{"compound": "halfway point between AbBcBbA BcCaCcB and AbBcBbA CaAbAaC stacking in a parallel bilayer of WSi₂N₄", "system": "at 1 GPa vertical pressure, sites listed from the bottom up, capitals for anions", "method": "HSE06-D3(BJ) on r²SCAN+rVV10 geometries", "remark": "not checked against measurements; sensitive to the layer spacing, which this method didn't relax", "energy (enthalpy) relative to AbBcBbA BcCaCcB stacking [meV per unit cell]": 21.98}